Computed values

r2SCAN+rVV10 predicts that the reaction Si-CH3 + HBr → Si-Br + CH4 of one molecule with one Si-CH3 bond in Si40C44H60 model of a-SiC:H at 42 at% H (at one 1.88 Å bond picked for a low transition state, with the attacked Si bonded to 4 C, and the leaving C to 3 H and 1 Si at angles of 106°, 108° and 120° to the bond, in the product) (remark: the glass is a bond-switching model) has a q_Bader(attacked Si) of 2.73 e and a QTAIM charge of the molecule's Br atom of -0.69 e.

r2SCAN+rVV10 gives the reaction Si-CH3 + HBr → Si-Br + CH4 of one molecule with one Si-CH3 bond in porous methylated silica glass (SiCOH) containing two CH3 groups per three Si (modeled by Si27C18O45H54) (at one 1.84 Å bond picked for a low transition state, with the attacked Si bonded to 3 O and 1 C, and the leaving C to 3 H and 1 Si at angles of 111°, 111° and 112° to the bond, in the product) (remark: the glass is a bond-switching model) a q_Bader(attacked Si) of 3.15 e and a QTAIM charge of the molecule's Br atom of -0.71 e.

r2SCAN+rVV10 predicts that the reaction Si-Si + NH3 → Si-NH2 + H-Si of one molecule with one Si-Si bond in silicon-rich hydrogenated amorphous silicon nitride (SiN:H) with 13% H (modelled as Si52N56H16) (at one 2.43 Å bond picked for a low transition state, with the attacked Si bonded to 3 N and 1 Si, and the leaving Si to 1 H, 2 N and 1 Si at angles of 106°, 110° and 117° to the bond, before the molecule comes) (remark: the glass is a bond-switching model) has a q_Bader(attacked Si) of 2.22 e and a QTAIM charge of the leaving Si atom of 2.26 e.

r2SCAN+rVV10 gives the reaction Si-O + HBr → Si-Br + H-O of one molecule with one Si-O bond in fluorinated silica glass (SiOF) at 7 at.% F (simulated as Si36F8O68) (at one 1.62 Å bond picked for a low transition state, with the attacked Si bonded to 1 F and 3 O, and the leaving O to 2 Si at an angle of 133° to the bond, before the molecule comes) (remark: the glass is a bond-switching model) a q_Bader(attacked Si) of 3.27 e and a QTAIM charge of the leaving O atom of -1.62 e.